Calculated properties

Crystal  Symmetry  Case  Theory  Remark  Result
Au2Zn2Sn  P4/mbm  -  r²SCAN  -  electric field gradient V_zz at Au -14.5 ×10²¹ V/m²; Au-site field-gradient asymmetry parameter 0.66; magnitude of C_Q(Au) 191 MHz; highest NQR transition frequency for Au 102 MHz
film of rhombohedral Ba3As2O8(0001) on rhombohedral Bi2Te3(0001)  -  -  r²SCAN+rVV10 with HSE06 band edges  -  valence band lineup (Ba3As2O8 measured from Bi2Te3) -0.92 eV; conduction band lineup (Ba3As2O8 measured from Bi2Te3) 5.26 eV
InNbO4 (indium niobium oxide)  C2/m, #12  missing O atom (VO), 4i site at (0.13, 0, 0.99)  r²SCAN with HSE06 band edges  -  number of singly occupied orbitals in the -2 charge state 2
Fe2MoSi  P4/mmm  -  r²SCAN + SOC  -  m_orb(Fe) for M ∥ a 0.050 μ_B
YTeO6N  Cmce, #64  p-type carriers  HSE06 + SOC  -  highest power factor normalised by the relaxation time at 600 K 9.3 ×10¹⁰ W/(m K² s); highest power factor normalised by the relaxation time at 900 K 10 ×10¹⁰ W/(m K² s)
Cu3GaAl2Se6 (copper gallium aluminum selenide)  C2, #5  -  HSE06 + SOC  -  intrinsic carrier concentration at 900 K 2.4e+14 cm⁻³
monteponite (CdO)  -  S dopant on an O site (SO), Δμ at the growth limit of lowest defect ΔH_f  r²SCAN with HSE06 band edges  further charges may be stable  formation energy for E_F in the middle of the band gap 1.11 eV
La8Co3Pt  P1  -  r²SCAN  -  electric field gradient V_zz at Pt -30.5 ×10²¹ V/m²; Pt-site field-gradient asymmetry parameter 0.91
rhombohedral GeTe(11-20)/hexagonal SrIn2P2(0001) junction  -  -  r²SCAN+rVV10  -  interface dipole 0.09 eV
Ba6In5N (barium indium nitride)  R-3c, #167  -  r²SCAN  -  total magnetic moment per atom 0.00 Bohr magnetons per atom
Hf3Ir2Ga3  P-62m  193Ir Mössbauer spectrum  r²SCAN  -  quadrupole splitting ΔE_Q of Ir 3.72 mm/s; electric field gradient V_zz at Ir 24.1 ×10²¹ V/m²; Ir-site field-gradient asymmetry parameter 0.00
NiRhIr  I4mm  193Ir Mössbauer spectrum  r²SCAN  -  quadrupole splitting ΔE_Q of Ir 0.57 mm/s; electric field gradient V_zz at Ir 3.72 ×10²¹ V/m²; Ir-site field-gradient asymmetry parameter 0.00
ZrO2  P42/nmc  Nb on Zr's site  r²SCAN with HSE06 band edges  -  (1+/0) thermodynamic transition level below the conduction band edge 1.47 eV; (0/1−) thermodynamic transition level below the conduction band edge 1.04 eV
Ti2IrIn intermetallic  P4/mmm, #123  -  r²SCAN  -  maximum spin wave speed c_max 44 km/s
Ca6PdAg intermetallic  I4/mmm, #139  -  r²SCAN  -  intraband plasma frequency 2.92 eV; Fermi velocity v_F (rms) 3.76 ×10⁵ m/s; product of resistivity and mean free path 26.3 ×10⁻¹⁶ Ω m²; smallest principal plasma frequency 1.99 eV; maximum plasma energy ħω_p 3.28 eV; ρλ along the most favorable axis 22.4 ×10⁻¹⁶ Ω m²
Sr3Ga4O9 (strontium gallium oxide)  P-1, #2  p-type carriers  HSE06 + SOC  The holes are so heavy that they may hop rather than move in bands, which the calculation assumes  highest power factor normalised by the relaxation time at 600 K 3.9 ×10¹⁰ W/(m K² s); highest power factor normalised by the relaxation time at 900 K 5.1 ×10¹⁰ W/(m K² s)